Relaxed structures from a DFT study of an O vacancy near the interface of SiO2 on Si0.75Ge0.25(001) strained to Si

They can include metastable forms and reference structures, such as a clean host or a free molecule. Learned potentials proposed many of the starting structures, and made any amorphous part.

A reaction's end (ClGe20H7O68Si113), relaxed in r2SCAN:
209
Lattice="10.8886 0 0 0 10.8886 0 0.5327 0.1803 30.2467" pbc="T T T"
O 2.814 8.223 0.123
O 8.329 2.731 0.236
Si 1.659 7.124 0.571
Si 3.939 9.344 0.596
Si 1.293 1.326 0.715
Si 4.435 4.112 0.664
Si 7.465 7.405 0.739
Si 9.161 9.125 0.732
Si 7.264 1.583 0.764
Si 9.445 3.805 0.814
Si 2.821 5.435 1.819
Si 8.328 5.551 1.948
Si 5.587 8.232 1.911
Si 2.838 0.066 1.951
Si 0.109 8.225 1.954
Si 5.705 2.777 2.076
Si 8.311 10.87 2.084
Si 0.049 2.647 2.169
Si 4.209 6.804 3.229
Si 4.219 1.42 3.321
Si 1.507 4.106 3.302
Si 1.479 9.583 3.324
Si 7.015 4.182 3.392
Si 9.706 6.831 3.359
Si 6.855 9.576 3.383
Si 9.621 1.308 3.505
Si 2.877 8.198 4.628
Si 2.877 2.789 4.691
Ge 0.144 5.439 4.743
Ge 5.535 5.479 4.721
Si 8.297 8.214 4.686
Ge 5.514 0.041 4.774
Si 8.32 2.783 4.768
Ge 0.132 10.85 4.822
Ge 1.521 1.427 6.132
Si 4.188 4.112 6.133
Ge 1.539 6.865 6.105
Ge 6.943 6.871 6.123
Si 4.155 9.523 6.119
Ge 6.93 1.438 6.153
Si 9.668 4.088 6.162
Si 9.607 9.508 6.165
Si 5.543 2.787 7.519
Si 11.016 2.755 7.54
Si 2.865 5.479 7.52
Si 8.301 5.458 7.494
Si 5.541 8.222 7.508
Si 11.002 8.181 7.499
Si 2.845 10.9 7.506
Si 8.289 10.916 7.523
Si 4.182 1.412 8.841
Si 9.649 6.821 8.849
Si 9.633 1.401 8.893
Si 1.506 4.104 8.875
Si 6.941 4.114 8.867
Si 4.199 6.864 8.89
Si 1.47 9.543 8.855
Si 6.908 9.567 8.872
Si 2.874 2.765 10.238
Si 8.293 8.192 10.185
Ge 5.516 10.946 10.247
Si 8.288 2.78 10.261
Ge 10.989 5.438 10.251
Ge 5.567 5.467 10.26
Si 2.837 8.236 10.25
Ge 10.985 10.881 10.263
Ge 1.519 1.394 11.639
Si 9.586 9.498 11.617
Ge 6.89 1.448 11.677
Si 4.209 4.095 11.655
Si 9.628 4.102 11.68
Ge 1.496 6.832 11.651
Ge 6.977 6.861 11.658
Si 4.14 9.616 11.658
Si 5.55 8.274 12.93
Si 11.012 2.735 12.99
Si 2.895 5.457 13.023
Si 10.921 8.144 12.995
Si 8.223 10.853 12.96
Si 5.528 2.816 13.124
Si 8.313 5.471 13.091
Si 2.83 10.95 13.127
Si 9.608 1.315 14.229
Si 1.517 4.068 14.335
Si 4.265 6.926 14.291
Si 1.387 9.476 14.319
Si 6.849 9.562 14.378
Si 4.167 1.486 14.534
Si 6.943 4.165 14.489
Si 9.632 6.843 14.497
Si 2.803 8.158 15.636
Si 10.84 10.768 15.614
Si 8.356 2.676 15.655
Ge 11.094 5.412 15.769
Ge 5.704 5.775 15.814
Si 8.208 8.254 15.776
Si 2.998 3.068 15.899
Ge 5.54 10.94 15.852
O 0.987 0.808 16.471
Si 10.059 3.621 16.944
Si 3.973 4.857 17.04
Si 1.935 6.485 17.027
Si 3.924 9.628 17.046
Si 7.219 1.224 17.094
Si 9.315 9.796 17.083
O 2.346 2.587 17.372
Si 0.812 2.04 17.502
Ge 6.879 7.214 17.457
H 2.98 10.544 17.741
O 8.291 10.978 17.659
O 1.118 7.275 18.239
O 6.553 2.157 18.269
H 9.544 3.99 18.273
O 4.756 4.21 18.373
O 9.95 8.985 18.372
Si 5.266 8.562 18.583
O 0.41 1.452 18.952
Si 6.103 3.536 19.002
O 9.582 6.395 19.014
Si 10.639 7.651 19.017
O 7.386 4.544 19.054
Cl 1.4 4.609 19.342
Si 7.99 6.054 19.289
O 5.888 9.807 19.476
H 2.473 3.921 19.551
O 4.62 7.51 19.687
Si 10.907 1.169 20.483
O 5.697 3.16 20.509
O 11.058 8.012 20.538
O 9.293 1.032 20.719
O 7.83 6.331 20.901
O 0.674 10.628 20.894
O 4.67 0.773 21.042
Si 5.584 10.334 20.983
O 3.184 2.899 21.292
Si 4.482 7.587 21.309
O 0.586 2.368 21.392
Si 4.693 2.336 21.457
Si 10.924 9.28 21.527
O 7.005 10.722 21.64
O 3.011 7.017 21.696
O 4.768 9.138 21.737
O 9.338 9.529 21.791
Si 8.581 10.96 21.833
Si 1.798 3.11 22.145
O 5.573 6.68 22.072
O 1.509 4.719 22.208
Si 7.067 6.133 22.328
O 7.026 4.577 22.8
Si 2.406 5.946 22.76
O 0.796 9.002 22.915
O 5.263 2.555 22.956
O 8.824 0.746 23.275
O 3.683 5.223 23.433
O 7.741 6.986 23.538
O 1.916 2.42 23.592
Si 6.302 3.496 23.775
O 1.567 6.715 23.9
Si 0.72 8.052 24.213
H 2.326 2.931 24.298
O 7.359 2.536 24.518
O 10.087 7.641 24.489
Si 8.176 1.154 24.687
O 5.503 4.282 24.949
Si 8.603 7.209 24.896
Si 4.091 5.059 24.976
O 7.202 10.828 25.175
O 1.32 8.806 25.491
O 2.886 4.166 25.61
O 4.205 6.515 25.641
O 9.403 1.426 25.705
O 8.67 5.806 25.721
O 8.001 8.388 25.847
O 5.477 8.839 25.998
Si 6.926 9.566 26.162
H 2.929 10.642 26.15
O 0.796 2.736 26.406
Si 4.59 7.669 26.705
Si 2.181 9.494 26.672
Si 10.188 2.249 26.847
Si 2.082 3.584 26.889
O 9.349 3.606 27.169
Si 8.963 5.186 27.19
O 3.236 8.376 27.244
O 3.123 2.616 27.653
O 5.259 4.21 27.686
O 6.98 10.194 27.664
O 1.67 4.83 27.819
O 1.156 10.008 27.816
O 5.425 1.487 27.948
O 10.194 6.03 27.859
O 5.432 6.895 27.867
O 10.367 1.214 28.087
O 7.614 5.358 28.061
Si 4.597 2.838 28.277
Si 6.041 5.475 28.373
Si 6.181 0.257 28.707
Si 0.58 5.566 28.758
Si 11.047 10.808 28.804
O 9.94 9.777 29.4
O 1.352 6.782 29.492
H 7.726 7.349 29.549
O 5.097 10.229 29.495
O 7.228 0.951 29.714
O 10.905 4.488 29.815
O 4.48 3.103 29.87
H 2.355 2.461 29.985
O 5.817 5.363 29.979
O 0.952 0.404 30.12

A reaction's end (ClGe20H7O68Si113), relaxed in r2SCAN:
209
Lattice="10.8886 0 0 0 10.8886 0 0.5327 0.1803 30.2467" pbc="T T T"
O 2.837 8.188 0.146
O 8.351 2.699 0.247
Si 4.438 4.101 0.647
Si 1.681 7.092 0.593
Si 3.958 9.311 0.621
Si 1.305 1.279 0.717
Si 9.169 9.093 0.743
Si 7.276 1.555 0.765
Si 9.466 3.769 0.833
Si 7.477 7.37 0.751
Si 2.839 5.404 1.84
Si 5.604 8.195 1.932
Si 2.85 0.03 1.966
Si 8.345 5.516 1.958
Si 0.121 8.193 1.963
Si 5.712 2.755 2.061
Si 8.318 10.838 2.093
Si 0.068 2.603 2.181
Si 4.237 1.391 3.322
Si 1.526 4.065 3.314
Si 4.228 6.766 3.251
Si 1.494 9.544 3.339
Si 7.029 4.143 3.394
Si 9.722 6.795 3.368
Si 6.873 9.541 3.4
Si 9.636 1.267 3.518
Si 2.893 8.16 4.647
Si 2.898 2.749 4.703
Ge 5.559 5.436 4.734
Si 8.317 8.176 4.701
Si 8.334 2.746 4.776
Ge 0.161 5.401 4.753
Ge 0.147 10.809 4.837
Ge 5.528 10.897 4.782
Ge 1.541 1.385 6.144
Si 4.217 4.066 6.144
Ge 1.555 6.822 6.122
Ge 6.966 6.83 6.137
Si 4.174 9.488 6.134
Ge 6.948 1.4 6.165
Si 9.685 4.049 6.173
Si 9.628 9.465 6.182
Si 0.147 2.714 7.55
Si 5.565 2.742 7.544
Si 2.893 5.431 7.523
Si 8.323 5.418 7.512
Si 0.132 8.14 7.523
Si 5.564 8.182 7.519
Si 2.862 10.859 7.524
Si 8.307 10.876 7.532
Si 4.204 1.361 8.867
Si 9.652 1.358 8.901
Si 1.546 4.052 8.879
Si 6.967 4.072 8.888
Si 4.217 6.819 8.894
Si 9.672 6.775 8.876
Si 1.49 9.504 8.879
Si 6.934 9.526 8.884
Si 8.315 8.157 10.207
Si 2.893 2.71 10.267
Si 8.319 2.735 10.279
Ge 5.581 5.426 10.27
Ge 11.044 5.39 10.251
Si 2.862 8.186 10.262
Ge 10.999 10.846 10.283
Ge 5.537 10.888 10.269
Si 9.61 9.462 11.648
Ge 1.533 1.341 11.679
Ge 6.91 1.399 11.687
Si 9.704 4.044 11.672
Si 4.23 4.051 11.671
Ge 1.525 6.791 11.673
Ge 6.976 6.834 11.663
Si 4.165 9.546 11.682
Si 2.926 5.417 13.047
Si 8.386 5.449 13.005
Si 10.957 8.106 13.024
Si 5.556 8.217 12.997
Si 8.233 10.81 12.986
Si 11.047 2.685 13.058
Si 5.545 2.762 13.132
Si 2.832 10.853 13.141
Si 9.631 1.232 14.277
Si 1.569 4.053 14.39
Si 7.072 4.119 14.368
Si 4.297 6.831 14.371
Si 1.429 9.375 14.409
Si 6.872 9.521 14.424
Si 4.155 1.393 14.511
Si 9.627 6.811 14.479
Si 8.386 2.667 15.642
Ge 5.934 5.704 15.711
Si 10.889 10.707 15.692
Ge 11.059 5.386 15.764
Si 2.85 8.052 15.77
Si 8.27 8.245 15.821
Si 3.034 2.95 15.907
Ge 5.527 10.908 15.864
O 1.059 0.888 16.343
Si 4.385 4.536 16.885
Si 10.061 3.62 16.971
H 3.418 5.653 17.032
Si 7.176 1.274 17.06
Si 3.943 9.6 17.11
Si 1.484 6.734 17.193
Si 9.28 9.846 17.185
O 2.336 2.65 17.413
Si 0.823 2.04 17.461
Ge 6.906 7.17 17.471
O 8.255 0.17 17.568
O 0.511 7.884 17.845
H 2.974 10.513 17.776
H 9.606 4.028 18.311
O 6.67 2.101 18.369
O 4.975 4.126 18.355
Si 5.324 8.558 18.625
O 9.463 9.186 18.692
O 0.349 1.282 18.81
Cl 1.915 5.701 18.952
Si 6.257 3.484 19.093
Si 10.373 7.901 19.098
O 7.53 4.498 19.153
O 9.535 6.505 19.168
Si 7.969 6.058 19.371
O 5.953 9.834 19.467
O 4.751 7.525 19.778
Si 10.92 1.262 20.39
O 11.096 8.211 20.512
O 5.792 3.171 20.591
O 9.325 1.153 20.717
O 4.687 0.809 21
O 0.626 2.622 20.995
O 7.727 6.358 20.962
Si 5.648 10.404 20.96
O 0.726 10.811 20.996
O 3.231 2.951 21.277
Si 4.554 7.672 21.389
Si 4.71 2.36 21.468
Si 10.975 9.436 21.57
O 7.053 10.844 21.603
Si 8.615 0.208 21.841
O 1.565 4.932 21.799
O 3.043 7.231 21.757
O 4.892 9.215 21.776
Si 1.772 3.313 21.889
O 9.393 9.676 21.854
O 5.537 6.713 22.232
Si 7.03 6.135 22.414
Si 2.369 6.052 22.638
O 7.004 4.573 22.863
O 0.839 9.086 22.943
O 5.239 2.538 22.991
O 8.786 0.913 23.278
O 1.571 2.73 23.379
O 3.548 5.23 23.38
O 7.753 6.98 23.593
Si 6.245 3.501 23.824
O 1.43 6.691 23.781
H 2.025 3.151 24.117
Si 0.711 8.076 24.194
O 10.065 7.756 24.5
O 7.265 2.555 24.641
Si 8.13 1.19 24.719
O 5.401 4.337 24.926
Si 3.981 5.094 24.92
Si 8.623 7.227 24.936
O 7.207 10.801 25.15
O 1.387 8.729 25.488
O 2.801 4.179 25.567
O 4.095 6.55 25.594
O 9.354 1.426 25.75
O 8.756 5.818 25.742
O 7.987 8.369 25.904
O 5.464 8.825 25.965
H 2.902 10.643 26.148
Si 6.91 9.556 26.155
O 0.783 2.689 26.4
Si 4.567 7.662 26.673
Si 2.184 9.479 26.675
Si 10.177 2.235 26.873
Si 2.06 3.562 26.864
O 9.373 3.61 27.207
Si 8.988 5.189 27.216
O 3.258 8.4 27.28
O 3.129 2.61 27.609
O 5.286 4.17 27.667
O 6.955 10.187 27.653
O 1.651 4.793 27.815
O 5.419 6.852 27.802
O 1.125 9.98 27.794
O 10.197 6.03 27.927
O 5.403 1.458 27.967
O 7.616 5.361 28.047
O 10.363 1.198 28.112
Si 4.59 2.822 28.264
Si 6.039 5.453 28.344
Si 6.177 0.238 28.718
Si 0.597 5.536 28.786
Si 11.041 10.78 28.808
O 9.938 9.749 29.411
O 1.394 6.742 29.508
O 5.117 10.201 29.525
H 7.729 7.319 29.562
O 7.241 0.935 29.706
O 10.94 4.454 29.847
O 4.456 3.106 29.854
H 2.365 2.411 29.983
O 5.803 5.357 29.952
O 0.97 0.354 30.118

A reaction's end (ClGe20H7O68Si113), relaxed in r2SCAN:
209
Lattice="10.8886 0 0 0 10.8886 0 0.5327 0.1803 30.2467" pbc="T T T"
O 2.834 8.247 0.122
O 8.336 2.756 0.253
Si 4.447 4.125 0.637
Si 1.68 7.145 0.565
Si 3.961 9.366 0.597
Si 1.316 1.357 0.714
Si 7.481 7.432 0.736
Si 9.18 9.155 0.72
Si 7.275 1.605 0.781
Si 9.435 3.837 0.849
Si 2.839 5.451 1.81
Si 2.858 0.094 1.949
Si 0.123 8.245 1.946
Si 5.603 8.254 1.914
Si 8.324 5.582 1.972
Si 5.709 2.803 2.074
Si 8.328 10.889 2.088
Si 0.06 2.668 2.172
Si 4.223 6.822 3.227
Si 4.233 1.444 3.326
Si 1.522 4.127 3.299
Si 1.493 9.606 3.317
Si 7.012 4.205 3.402
Si 9.72 6.859 3.362
Si 6.873 9.596 3.387
Si 9.636 1.328 3.511
Si 2.889 8.219 4.624
Si 2.888 2.811 4.694
Ge 0.16 5.462 4.742
Ge 5.539 5.502 4.732
Si 8.312 8.237 4.694
Ge 5.53 0.063 4.776
Si 8.329 2.805 4.768
Ge 0.147 10.869 4.824
Ge 1.534 1.448 6.135
Si 4.196 4.134 6.14
Ge 1.553 6.888 6.106
Ge 6.956 6.893 6.127
Si 4.168 9.544 6.118
Ge 6.944 1.461 6.158
Si 9.679 4.11 6.161
Si 9.622 9.531 6.171
Si 8.302 0.05 7.529
Si 0.137 2.776 7.541
Si 5.555 2.81 7.524
Si 2.875 5.501 7.526
Si 8.314 5.479 7.497
Si 5.553 8.244 7.51
Si 11.015 8.203 7.503
Si 2.858 10.921 7.507
Si 4.195 1.433 8.845
Si 9.645 1.423 8.898
Si 1.515 4.125 8.878
Si 6.954 4.135 8.872
Si 9.661 6.843 8.852
Si 4.211 6.886 8.893
Si 1.483 9.565 8.858
Si 6.921 9.588 8.875
Ge 5.529 0.079 10.25
Si 2.885 2.785 10.242
Si 8.306 8.212 10.189
Si 8.299 2.801 10.267
Ge 5.58 5.489 10.266
Ge 11 5.459 10.255
Si 2.85 8.259 10.254
Ge 10.998 10.902 10.268
Ge 1.532 1.415 11.646
Si 9.598 9.519 11.623
Ge 6.901 1.467 11.684
Si 4.219 4.115 11.659
Si 9.64 4.123 11.684
Ge 1.508 6.854 11.652
Ge 6.989 6.883 11.664
Si 4.154 9.639 11.661
Si 5.564 8.3 12.934
Si 11.024 2.758 12.996
Si 2.907 5.48 13.025
Si 10.934 8.163 13
Si 8.236 10.873 12.968
Si 2.844 0.081 13.133
Si 5.535 2.833 13.129
Si 8.325 5.49 13.096
Si 9.621 1.337 14.237
Si 1.528 4.094 14.338
Si 4.277 6.952 14.291
Si 1.402 9.494 14.325
Si 6.862 9.584 14.388
Si 4.176 1.504 14.547
Si 6.952 4.181 14.488
Si 9.645 6.86 14.501
Si 2.815 8.175 15.647
Si 10.859 10.789 15.617
Si 8.362 2.694 15.661
Ge 11.103 5.431 15.78
Ge 5.715 5.793 15.804
Si 8.224 8.271 15.782
Si 3.003 3.093 15.905
Ge 5.554 10.962 15.866
O 1.007 0.829 16.475
Si 10.062 3.639 16.953
Si 3.998 4.87 17.044
Si 1.949 6.497 17.038
Si 7.236 1.242 17.112
Si 3.945 9.64 17.058
Si 9.335 9.814 17.084
O 2.333 2.638 17.379
Si 0.813 2.056 17.51
Ge 6.901 7.211 17.456
O 8.313 0.105 17.664
H 3.003 10.549 17.766
O 6.593 2.165 18.305
H 9.54 4.01 18.278
O 4.816 4.231 18.345
O 1.145 7.279 18.265
O 9.977 9.003 18.373
Si 5.289 8.555 18.582
O 0.416 1.448 18.955
Si 6.123 3.548 19.024
O 9.603 6.417 19.041
Si 10.661 7.673 19.022
O 7.412 4.552 19.103
Cl 1.501 4.507 19.303
Si 8.008 6.068 19.306
O 5.932 9.783 19.482
O 4.629 7.503 19.678
H 0.79 5.066 20.217
Si 10.919 1.182 20.489
O 5.671 3.182 20.519
O 11.088 8.031 20.546
O 9.306 1.02 20.715
O 7.854 6.364 20.917
O 0.705 10.653 20.919
O 4.725 0.76 21.033
Si 5.618 10.312 20.987
Si 4.491 7.574 21.3
O 0.567 2.402 21.396
O 3.206 2.815 21.436
Si 4.731 2.312 21.491
Si 10.966 9.295 21.544
O 3.016 7.007 21.684
O 4.782 9.123 21.732
O 7.038 10.678 21.662
O 9.384 9.536 21.828
Si 8.606 10.957 21.843
O 5.578 6.664 22.063
Si 1.802 3.096 22.177
O 1.503 4.721 22.179
Si 7.078 6.143 22.335
O 7.065 4.585 22.801
Si 2.426 5.932 22.754
O 0.85 9.004 22.923
O 5.381 2.499 22.961
O 8.849 0.783 23.267
O 3.698 5.196 23.404
O 7.729 7.005 23.552
O 1.954 2.471 23.653
Si 6.355 3.497 23.783
O 1.587 6.699 23.895
Si 0.742 8.038 24.21
H 1.278 2.549 24.332
O 10.1 7.633 24.443
O 7.435 2.583 24.559
Si 8.229 1.187 24.693
O 5.523 4.278 24.932
Si 4.135 5.096 24.947
Si 8.621 7.222 24.891
O 7.268 10.863 25.2
O 4.34 6.591 25.514
O 1.311 8.776 25.51
O 9.49 1.445 25.679
O 2.923 4.352 25.693
O 8.696 5.82 25.718
O 8.049 8.41 25.851
O 5.528 8.901 26.015
H 2.939 10.616 26.114
Si 6.987 9.597 26.178
O 0.852 2.773 26.307
Si 4.654 7.687 26.656
Si 2.209 9.469 26.662
Si 10.26 2.276 26.826
Si 2.133 3.617 26.87
O 9.419 3.626 27.16
Si 9.005 5.202 27.184
O 3.278 8.35 27.203
O 3.17 2.612 27.594
O 5.318 4.2 27.664
O 7.048 10.212 27.686
O 10.236 6.054 27.841
O 5.475 6.884 27.815
O 1.209 9.994 27.827
O 5.46 1.484 27.94
O 1.659 4.755 27.9
O 10.476 1.248 28.061
O 7.661 5.356 28.065
Si 4.631 2.839 28.248
Si 6.08 5.474 28.35
Si 6.219 0.267 28.713
Si 0.593 5.58 28.778
Si 11.105 10.822 28.798
O 9.968 9.821 29.391
O 1.388 6.803 29.477
H 7.739 7.361 29.549
O 5.132 10.234 29.493
O 7.247 0.974 29.728
O 4.493 3.118 29.84
O 10.873 4.562 29.86
H 2.363 2.497 29.98
O 5.831 5.377 29.955
O 1.002 0.414 30.118

A reaction's end (ClGe20H7O68Si113), relaxed in r2SCAN:
209
Lattice="10.8886 0 0 0 10.8886 0 0.5327 0.1803 30.2467" pbc="T T T"
O 2.856 8.21 0.141
O 8.36 2.721 0.26
Si 4.448 4.109 0.629
Si 1.7 7.112 0.584
Si 3.979 9.332 0.613
Si 1.323 1.311 0.715
Si 7.494 7.393 0.746
Si 9.188 9.121 0.729
Si 7.287 1.575 0.777
Si 9.461 3.797 0.861
Si 2.855 5.42 1.83
Si 5.62 8.214 1.929
Si 2.868 0.054 1.958
Si 8.344 5.543 1.976
Si 0.136 8.212 1.954
Si 5.718 2.776 2.061
Si 8.335 10.855 2.093
Si 0.08 2.623 2.185
Si 4.243 6.782 3.245
Si 4.251 1.409 3.323
Si 1.542 4.084 3.311
Si 1.51 9.564 3.33
Si 7.031 4.163 3.4
Si 9.738 6.82 3.369
Si 6.891 9.557 3.4
Si 9.652 1.284 3.52
Si 2.908 8.178 4.639
Si 2.912 2.767 4.703
Ge 0.177 5.421 4.749
Ge 5.566 5.456 4.74
Si 8.334 8.195 4.703
Si 8.346 2.764 4.774
Ge 0.164 10.824 4.835
Ge 5.545 10.915 4.781
Ge 1.557 1.402 6.143
Si 4.228 4.082 6.147
Ge 1.572 6.841 6.118
Ge 6.982 6.847 6.137
Si 4.19 9.503 6.129
Ge 6.963 1.417 6.166
Si 9.7 4.067 6.169
Si 9.645 9.483 6.184
Si 0.162 2.731 7.547
Si 5.581 2.758 7.543
Si 2.906 5.449 7.524
Si 8.34 5.434 7.511
Si 0.149 8.156 7.522
Si 5.579 8.198 7.518
Si 2.88 10.875 7.522
Si 8.324 10.893 7.533
Si 4.221 1.376 8.866
Si 9.669 1.374 8.901
Si 1.56 4.067 8.878
Si 6.984 4.087 8.887
Si 4.234 6.834 8.893
Si 9.689 6.79 8.875
Si 1.508 9.519 8.877
Si 6.951 9.541 8.884
Si 8.332 8.171 10.207
Si 2.909 2.724 10.265
Si 8.335 2.75 10.278
Ge 5.598 5.44 10.268
Ge 11.06 5.404 10.252
Si 2.879 8.201 10.261
Ge 5.555 10.903 10.269
Ge 11.016 10.86 10.282
Si 9.63 9.475 11.647
Ge 1.551 1.353 11.678
Ge 6.93 1.412 11.688
Si 4.248 4.064 11.669
Si 9.721 4.057 11.672
Ge 1.543 6.805 11.672
Ge 6.995 6.846 11.663
Si 4.182 9.56 11.681
Si 2.944 5.431 13.045
Si 8.404 5.461 13.006
Si 10.976 8.12 13.025
Si 5.574 8.23 12.995
Si 8.255 10.823 12.988
Si 11.065 2.697 13.056
Si 5.563 2.774 13.129
Si 2.849 10.864 13.142
Si 9.654 1.244 14.281
Si 1.586 4.065 14.386
Si 7.09 4.129 14.367
Si 4.314 6.845 14.37
Si 1.447 9.387 14.413
Si 6.893 9.532 14.422
Si 4.175 1.404 14.508
Si 9.648 6.821 14.48
Si 8.405 2.677 15.642
Ge 5.95 5.714 15.706
Si 10.908 10.716 15.7
Ge 11.079 5.395 15.765
Si 2.869 8.062 15.774
Si 8.286 8.252 15.821
Si 3.053 2.962 15.899
Ge 5.547 10.919 15.861
O 1.075 0.886 16.373
Si 4.4 4.549 16.878
Si 10.079 3.628 16.971
H 3.43 5.664 17.031
Si 7.196 1.282 17.059
Si 3.966 9.612 17.109
Si 1.51 6.733 17.199
Si 9.295 9.851 17.186
O 2.358 2.666 17.406
Si 0.846 2.056 17.472
Ge 6.924 7.173 17.467
O 8.273 0.177 17.571
O 0.54 7.886 17.849
H 3.002 10.525 17.782
H 9.622 4.039 18.31
O 4.991 4.136 18.346
O 6.686 2.11 18.366
Si 5.341 8.555 18.619
O 9.487 9.189 18.691
O 0.396 1.331 18.845
Cl 1.92 5.685 18.959
Si 6.27 3.493 19.088
Si 10.393 7.901 19.095
O 7.543 4.505 19.155
O 9.553 6.506 19.155
Si 7.988 6.064 19.369
O 5.986 9.814 19.474
O 4.747 7.519 19.757
Si 10.934 1.257 20.414
O 11.114 8.2 20.511
O 5.796 3.177 20.582
O 9.332 1.121 20.703
O 4.726 0.799 20.993
O 7.759 6.369 20.961
Si 5.666 10.38 20.965
O 0.744 10.798 20.998
O 0.608 2.598 21.094
O 3.245 2.909 21.28
Si 4.55 7.654 21.368
Si 4.739 2.346 21.469
Si 11 9.42 21.575
O 7.07 10.799 21.63
O 3.044 7.187 21.731
Si 8.632 0.183 21.84
O 4.875 9.201 21.761
Si 1.813 3.26 21.941
O 1.566 4.873 21.878
O 9.419 9.657 21.87
O 5.554 6.713 22.202
Si 7.046 6.144 22.405
Si 2.399 6.021 22.656
O 7.027 4.581 22.851
O 0.874 9.071 22.942
O 5.29 2.522 22.981
O 8.826 0.918 23.263
O 1.863 2.642 23.432
O 3.612 5.233 23.367
O 7.752 6.991 23.595
Si 6.277 3.503 23.815
O 1.478 6.684 23.801
H 1.152 2.742 24.069
Si 0.737 8.062 24.194
O 10.087 7.731 24.467
O 7.319 2.573 24.626
Si 8.178 1.208 24.707
O 5.436 4.323 24.926
Si 4.037 5.125 24.91
Si 8.641 7.233 24.926
O 7.267 10.824 25.16
O 4.223 6.61 25.513
O 1.379 8.727 25.499
O 2.849 4.334 25.646
O 9.423 1.457 25.712
O 8.769 5.825 25.736
O 8.033 8.386 25.9
O 5.513 8.879 25.988
H 2.922 10.63 26.125
Si 6.968 9.582 26.167
O 0.823 2.74 26.307
Si 4.625 7.683 26.649
Si 2.212 9.468 26.668
Si 10.236 2.264 26.845
Si 2.102 3.596 26.846
O 9.422 3.625 27.199
Si 9.017 5.202 27.212
O 3.292 8.384 27.25
O 3.159 2.609 27.568
O 5.321 4.173 27.656
O 7.022 10.213 27.666
O 5.458 6.858 27.782
O 1.175 9.976 27.806
O 1.644 4.74 27.88
O 10.227 6.049 27.91
O 5.431 1.462 27.956
O 10.452 1.227 28.075
O 7.65 5.359 28.05
Si 4.612 2.827 28.241
Si 6.068 5.457 28.333
Si 6.211 0.253 28.717
Si 0.606 5.552 28.8
Si 11.089 10.798 28.798
O 9.961 9.791 29.4
O 1.418 6.765 29.495
O 5.15 10.207 29.515
H 7.746 7.328 29.559
O 7.257 0.96 29.716
O 4.469 3.116 29.832
O 10.918 4.516 29.884
O 5.819 5.366 29.94
H 2.373 2.449 29.981
O 1.003 0.376 30.115
